First-principles data

DFT-LDA gives an Al-for-Si substitution in W₂Si (space group Fddd, orthorhombic) (1 in 12) a density of states within about 0.4 eV of the Fermi energy of 0.513 states/eV per atom.

HSE06+D3 predicts that a sheet of ZrP2O6F2 (space group P-3m1) (1 layer) has a calculated Eg of 6.16 eV.

GGA-PBEsol gives the (10-11) facet of Ru₂SrO₆ (space group P-31m, trigonal) (10.2 Å film) an E_vac − EF of 4.92 eV.

optB86b-vdW predicts that the (001) surface of Sc3BiTe2 (space group Immm) (6.2 Å film) has an E_vac − EF of 3.36 eV.

HSE predicts that Ag₂Y₂SeSTe₂ (space group Cm, monoclinic) has a mass density of 5.949 g/cm³, an average nearest-neighbour interatomic distance of 2.807 Å, an avg. distance from Se to its 7 NNs of 3.033 Å and an avg. distance from S to its 7 NNs of 3.034 Å.

GGA-PBEsol gives a neutral Se antisite on the Te site (site 4 of 5) in ordered Sb₂Se₀.₅Te₂.₅ (space group Imm2, orthorhombic) (30-atom cell, from the pure elements) a formation energy of -0.01 eV.

GGA-PBEsol predicts that Os₃Ag₃K₃I₂Cl₁₆ (space group P1, triclinic) (close pair) has a total magnetization of the cell of 6 Bohr magnetons, a maximum local spin moment of 1.113 Bohr magnetons and a pair interaction energy (negative = attractive) of -0.093 eV.

HSE predicts that a F-for-Cl substitution in a sheet of OsO₂Cl₂ (1 in 8) (remark: doubtful: the cells may be in different spin or electronic states, so their differences needn't come from the stated change) has a total magnetization of the cell of 4.5 Bohr magnetons.